Computed values

Li18Th9As17Se [R3m] by DFT-r2SCAN → a-axis lattice constant 12.88 angstrom, lattice constant c 20.99 angstrom
AgCu4 [C2/m], (001) surface, 12.4 Å film by rev-vdW-DF2 (remark: doubtful) → mean density of states in a window of roughly ±0.2 eV centred on E$_F$ 0.337 states/eV per atom
cubic GaRhSb [F-43m, No. 216], silicon substituting for antimony ($\mathrm{Si_{Sb}}$), 1 out of 8 by DFT-PBEsol → mean density of states in a window of roughly ±0.4 eV centred on E$_F$ 0.413 states/eV per atom
tetragonal Ni$_3$GeSe$_4$ [I-42m, No. 121], neutral selenium on the germanium site ($\mathrm{Se_{Ge}}$), simulation box of 32 atoms by mBEEF → mean density of states in a window of roughly ±0.4 eV centred on E$_F$ 0.755 states/eV per atom